Calculated properties

1. silicon-doped tetragonal-phase Hf0.5Zr0.5O2 (P42/nmc), doping level 6.25% of cation sites, coherent with the (111) plane of the polar phase at +3% biaxial strain, in its own most stable orientation, one SQS supercell (Hf15Zr15Si2O64): r2SCAN (remark: the same calculation in r2SCAN+rVV10 missed its lab check; the tetragonal cell is distorted, and is tetragonal only on average) ⟨ε^S⟩, static relative permittivity 29.5, clamped static out-of-plane κ for a fourfold axis about 55° to the film normal 22.8, smallest eigenvalue of the static εr tensor at zero strain change 20.5, ε2^S (static, ε1^S ≤ ε2^S ≤ ε3^S, principal values) 26.4, largest principal static εr at constant strain 41.7
2. TiO2 in the rutile structure with Al on 1 of the Ti sites and H on 1 of the interstitial sites in 8 formula units, lowest-energy configuration found, (110) film under +2% biaxial strain, space group P1, ideal rutile axes with a ≤ b, single domain, constant strain, 0 K: r²SCAN+rVV10 with PBEsol's Born charges and ε∞ (remark: this method missed its lab check; the cell is polar, so this may be a frozen ferroelectric's response; undoped rutile TiO2 comes out much too soft) avg. static dielectric constant κ 241, static dielectric constant perpendicular to the film 104, static dielectric constant along a 113, εb(0) 116, static permittivity parallel to the c axis 493
3. monoclinic P21/c Hf0.5Zr0.5O2 co-doped with Ge (6.25%) and Ti (6.25%) on the cation sublattice, no applied stress, one SQS realization with cell contents Hf14Zr14Ge2Ti2O64: r²SCAN+rVV10 ⟨ε^S⟩, static relative permittivity 21.1, smallest eigenvalue of the static εr tensor at zero strain change 16.7, ε2^S (static, ε1^S ≤ ε2^S ≤ ε3^S, principal values) 21.4, largest principal static εr at constant strain 25.2
4. HfO2 with the monoclinic P21/c structure, Pb acceptors on 6.25% of the cation sublattice, O-site vacancies (3.12%) providing charge compensation, no applied stress, one SQS realization with cell contents Hf30Pb2O62: HSE06 ⟨ε^S⟩, static relative permittivity 18.3, smallest eigenvalue of the static εr tensor at zero strain change 16.0, ε2^S (static, ε1^S ≤ ε2^S ≤ ε3^S, principal values) 18.7, largest principal static εr at constant strain 20.1
5. Hf0.5Zr0.5O2 in the tetragonal P42/nmc structure with Er replacing 6.25% of the cations, charge-balanced by vacancies on 1.56% of the O sites, coherent with the (111) plane of the polar phase at +2% biaxial strain, in its own most stable orientation, one SQS supercell (Hf15Zr15Er2O63): PBEsol (remark: the same calculation in r2SCAN+rVV10 missed its lab check; the tetragonal cell is distorted, and is tetragonal only on average; functionals disagree widely) ⟨ε^S⟩, static relative permittivity 36.8, clamped static out-of-plane κ for a fourfold axis about 55° to the film normal 28.3, smallest eigenvalue of the static εr tensor at zero strain change 21.1, ε2^S (static, ε1^S ≤ ε2^S ≤ ε3^S, principal values) 33.8, largest principal static εr at constant strain 55.6
6. polar orthorhombic (space group No. 29) Hf0.5Zr0.5O2 with Sn on 6.25% of cation sites and uncompensated V_O on 3.12% of the O sublattice, no applied stress, one SQS realization with cell contents Hf15Zr15Sn2O62: PBEsol (remark: not checked against measurements) ⟨ε^S⟩, static relative permittivity 25.3, mean optical dielectric constant 5.54, static relative permittivity εr along the long axis a at constant strain 22.6, static relative permittivity εr along the b axis at constant strain 26.9, κ along the polar axis c (static, fixed strain) 26.3
7. cerium-doped ZrO2, monoclinic P21/c polymorph, 12.5% cation-site doping, no applied stress, one SQS realization with cell contents Zr28Ce4O64: r²SCAN+rVV10 ⟨ε^S⟩, static relative permittivity 21.5, smallest eigenvalue of the static εr tensor at zero strain change 18.7, ε2^S (static, ε1^S ≤ ε2^S ≤ ε3^S, principal values) 21.7, largest principal static εr at constant strain 24.0
8. Hf0.5Zr0.5O2 in the tetragonal P42/nmc structure with Gd replacing 6.25% of the cations, charge-balanced by vacancies on 1.56% of the O sites, coherent with the (111) plane of the polar phase at 0% biaxial strain, in its own most stable orientation, one SQS supercell (Hf15Zr15Gd2O63): PBEsol (remark: the same calculation in r2SCAN+rVV10 missed its lab check; the tetragonal cell is distorted, and is tetragonal only on average) ⟨ε^S⟩, static relative permittivity 37.0, clamped static out-of-plane κ for a fourfold axis about 55° to the film normal 39.3, smallest eigenvalue of the static εr tensor at zero strain change 24.9, ε2^S (static, ε1^S ≤ ε2^S ≤ ε3^S, principal values) 38.0, largest principal static εr at constant strain 48.3